Simulation summary

According to optB88-vdW, Sn5CdO6 (P4mm, no. 99) (remark: doubtful: it includes the strain energy of another functional's geometry) has a formation energy of -1.4 eV/atom.
According to DFT-LDA, defect chalcopyrite CdAl2Te4 (I-4) has an electron effective mass of 0.30 m_e.
According to DFT (PBE), ordered Mg0.25Cd0.25Zn0.5S (Pm, no. 6) (remark: doubtful) has a hole mass (harmonic mean over directions) of 0.441 m_e.
At the rVV10 level, GeScSb3S7 (P3m1) (-1% uniaxial strain along [0001]) shows a volume of 24 Å³/atom.
According to DFT (PBEsol), CuCoPtNi (Pmmm) (+1.5% biaxial strain in the (100) plane, other dimensions held) has a magnetic moment of 0.7 μB/atom.
According to DFT (PBEsol), Mn2Cu2GeSb (Pmm2, no. 25) (-1% (100) biaxial strain) has a lattice constant a of 3.767 Å, a lattice constant b of 3.796 Å, a lattice constant c of 6.089 Å, a density of 8.227 g/cm³, a mean distance to the nearest neighbour of 2.512 Å and a shortest distance from Cu to its first shell of neighbours of 2.497 Å.
According to DFT (PBE), Si2C3 (R3m, no. 160) (under 3 GPa) has a density of states within about 0.2 eV of the Fermi level of 0.072 states/eV per atom.
At the PBE+U level, Na2Cr2O3F2 (C2/m) shows a largest spin moment on one atom of 2.920 μB.